{"compound": "Ge", "method": "r2SCAN meta-GGA", "bulk modulus [GPa]": 72, "expt.": "bulk modulus 75.8 GPa"}
{"compound": "Fe₂NiO₃", "system": "(001) slab, t ≈ 13 Å, outermost Fe atoms replaced with Co", "method": "DFT (PBE)", "theoretical band gap [eV]": 0.00}
{"compound": "IrO2", "space_group": "P42/mnm", "system": "(100) surface, 4.5 Å film", "method": "DFT (PBE)", "work function [eV]": 5.99}
{"compound": "Ti3Te4", "space_group": "C2/m", "system": "(001) surface, 6.2 Å film", "method": "DFT (PBE)", "surface energy [J/m²]": 0.62}